scalar-relativistic LDA run on an isolated pair of neutral Sb and Hg atoms, lowest electronic state found, spin-unrestricted (remark: unlike r2SCAN's) finished: number of excess majority-spin electrons at a distance of 2.4 Å = 1
rev-vdW-DF2//r2SCAN+rVV10 run on rearranged form of amorphous InGaZnO4 with OH, after replacing 3.4 OH per nm² by Cl, removal of one surface atom as GaCl3(g), 1.16 nm² cell (remark: not checked against measurements; a rebuilt layer, which a real surface needn't reach; an upper bound; one patch of a glass that a learned potential made) finished: ΔE_removal at the most favorable site found, with any ligands drawn from the surface = 4.88 eV
r2SCAN+rVV10 run on a-SrTiO3, reaction Ti-O + H2O → Ti-OH + H-O of one molecule with one Ti-O bond, for one 1.78 Å bond taken as typical, with O (coordinated to 1 Ti and 3 Sr, at 99°, 108° and 133° to the bond) displaced from the attacked Ti (4-fold coordinated by O) (remark: a learned potential made the glass; the attacked bond doesn't fully break) finished: theoretical Γ-point band gap of the cell at the transition state = 3.35 eV, theoretical Γ-point band gap of the product supercell = 3.16 eV
r2SCAN-D4//ωB97X-D3(BJ) run on gas-phase dissociative ionization e⁻ + RhCp(C4H6) → RhCp + 1,3-C4H6⁺ + 2 e⁻, ligand: butadiene (remark: not checked against measurements) finished: thermodynamic threshold (T = 0 K) = 12.14 eV
ωB97M-V/C-PCM//B3LYP-D4 run on reaction of the HF2⁻ anion with Si(NH2)3–NHCH3 (model compound for SiCN) that cleaves the Si–N linkage in water, 3 extra explicit H2O, [etchant] = 1 M, associative pathway (remark: this method missed its lab check; ωB97M-V's Si-N barriers are far below those from measured etch rates) finished: Gibbs free energy of activation ΔG‡ at 25 °C for the greatest climb from the reactants or any previously reached minimum = 46.2 kJ mol⁻¹, log10(k_Eyring/s⁻¹) per bond at 25 °C with 1 mol/L etchant = 4.7
PBE0-D3(BJ)//ωB97X-D3(BJ) run on the gas-phase ion-pair formation e⁻ + TaBr → Ta⁺ + Br⁻ + e⁻ (remark: not checked against measurements; includes a large, rough spin-orbit shift; a ground state's spin is unsure; an atom's spin-orbit lowering may be too small) finished: thermodynamic threshold (T = 0 K) = 7.77 eV
DFT (r2SCAN) run on cation-deficient wurtzite Zn0.67Mg0.33O with 4.17% of cation sites vacant to compensate Sn on 4.17% of cation sites, σ = 0, single SQS configuration, Zn28Mg16Sn2O48 (remark: not checked against measurements; functionals disagree widely) finished: thickness coupling coefficient kt² = 33.1 %
r2SCAN+rVV10//rev-vdW-DF2 run on loss of one H atom from adsorbed Rh(CH2CHCH2)3 to the Rh(111) surface, leaving Rh(CH2CHCH2)2(CH2CHCH)* and H*, at a CH2CHCH2 precoverage of 3.2 per nm², cell cross-section 1.57 nm^2 (remark: the same calculation in rev-vdW-DF2 missed its lab check on clean surfaces' barriers; the slab's lower magnetic state isn't used; it binds differently on the clean surface) finished: difference in gas-referenced transition-state energy between the covered and clean surfaces (covered − clean) = 1.19 eV
optB88-vdW//rev-vdW-DF2 run on reaction Hf(N(CH3)2)N* + H* → HfN* + HN(CH3)2* on Hf/N-terminated HfN(100) (remark: this method puts whole depositions too far uphill; the program warned about an electronic state) finished: reaction energy relative to isolated adsorbed species, without coadsorbate interactions = 1.18 eV
transition-state theory on rev-vdW-DF2//r2SCAN+rVV10 run on clean TiN (100) facet, reaction MoO2Br2 → MoO2Br* + Br* at a full inhibitor layer of acetylacetone (enol) (bound by Hacac → C5H7O2* + ½ H2; 3.4 per nm²), 1.78 nm² surface unit cell, gas-phase pressure of 10 Pa (remark: not checked against measurements; from a constrained structure, not a true saddle; its electronic state is in doubt; with estimated vibrations) finished: log10 of the rate constant of the reverse reaction in s⁻¹ at 400 °C = 7.8
r2SCAN ΔSCF run on alpha-Al2O3 in R-3c, silicon–vacancy complex (SiAl–VO), charge +1, atom: Si with 5 O at 1.80 to 2.02 Å, part of the defect (remark: such values missed their lab check; the frozen core may make Si's shifts 10 to 20% too large) finished: ΔEB(Si 2p) relative to Si_Al (q = +1) = -1.34 eV, initial-state term of ΔEB(Si 2p) (reference: Si on the Al site, defect charge +1) = -0.63 eV, core-hole screening contribution to the Si 2p binding-energy shift with respect to substitutional Si_Al with charge +1 = -0.71 eV
DFT (r2SCAN) run on 4H-SiC, carbon–hydrogen complex (C_Si–H_i), 4H polytype, charge -1, Cs symmetry, local vibrational mode: the 2nd highest of 3, a bend or wag of H across its bond to C finished: Δω_harm (H→D at the defect) = -352.0 cm^-1, harmonic H/D frequency ratio with the defect's H replaced by D = 1.345
LDA on r2SCAN+rVV10 geometries run on short-circuited CoAl/BaTiO3/CoAl (001) heterostructure with Co-terminated CoAl and with BaTiO3 in the tetragonal P4mm phase, 16 cation planes thick, ending in TiO2 below and BaO above, CsCl-type CoAl strained to fit the film, abrupt single-domain model (remark: not checked against measurements; carriers spilled into the film in r2SCAN+rVV10, so barriers and fields reflect a pinned band edge, not the interface; sensitive to spin; such voltages were far off in lab checks, mostly with the wrong sign) finished: (φn^top − φn^bottom)/e at zero displacement field = -0.06 V
hybrid DFT (HSE06) run on O vacancy near the interface of HfO2/SiO2 on the Si(001) substrate, 0.1 Å into the amorphous SiO2 from interface 2, the first interface of SiO2 with HfO2, at a site bonded to 2 Hf + 1 Si, Fermi level at the VBM of Si, against O2 molecules (remark: one site in one model; not converged with the cell's size; not checked against measurements) finished: formation energy of the defect with charge q = +2 = 4.85 eV
HSE06 on r2SCAN geometries run on F-substituted SnO2 (P42/mnm, 1.56% of the O sublattice, dopant concentration 8.6×10²⁰ cm⁻³), periodic neutral impurities, r2SCAN lattice of the undoped host, spin-orbit coupling neglected (remark: not checked against measurements) finished: VBM shift upon doping, with host-core alignment = -0.031 eV, Bloch character retained by the valence band edge = 97 %, VBM weight on F = 0.1 %, host-core-aligned shift of the conduction band minimum (CBM) with doping = -0.163 eV, band-unfolding weight of the CBM state = 99 %, F share of the CB edge = 0.4 %
PBEsol at r2SCAN's lattice run on low quartz (SiO2), carbon–carbon complex (CO–CSi), charge 0, C1 symmetry, local vibrational mode: the 2nd highest of 3 (remark: its lab check passed, but had no case like this) finished: ω_harm = 1330 cm^-1